Computed values

According to DFT (PBEsol), the band of the bend of OH bonded to Hf and Si (one mode per cell) at the reacting site after the step Hf-O-H* + SiCl4 → Hf-O-SiCl3* + HCl (earlier: HfCl4 binds at O-H and loses Cl as HCl, then H2O replaces the grafted group's Cl with OH, releasing HCl (three times)) on low-cristobalite SiO2(101) (single-silanol coverage: 4.9 nm⁻²) (1.6 nm² surface cell) (remark: such values missed their lab check in r2SCAN+rVV10; the product may have lower forms) has a wave number (harmonic) of 958 cm-1.
According to DFT (r2SCAN), B on Si's site next to interstitial Li in diamond cubic Si in Fd-3m (charge 0, C3v symmetry, atom: the defect's B, with 4 Si and 1 Li as neighbours) has an Einstein wavenumber ν̃_E in the stiffest direction with the remaining atoms held fixed of 603 cm-1, an Einstein wavenumber along the intermediate principal axis (all other atoms fixed) of 515 cm-1 and a ν̃_E (softest axis, all other atoms fixed) of 514 cm-1.
According to rev-vdW-DF2, the cyclo-C(CH2CH3)CH2CH2CHCH adsorption structure on Mo(110) (remark: this method missed its lab check) has a reaction energy of formation from gaseous CH4 and gaseous H2 of 4.36 eV.
According to r²SCAN on HSE06 geometries, interstitial carbon (C_i) in wurtzite AlN (charge +3, spin 1/2, about C3v symmetry, nucleus: N with 1 C at 1.47 Å and 3 Al at 1.94 to 2.01 Å, 1.47 Å from the atom with the most spin, mean of 3 alike) (remark: this charge is never the stable one; a lower, rearranged state exists) has a ¹⁴N nuclear quadrupole coupling constant of 3.54 MHz and a spin-up minus spin-down electron count in the atom's Voronoi cell of 0.088 electrons.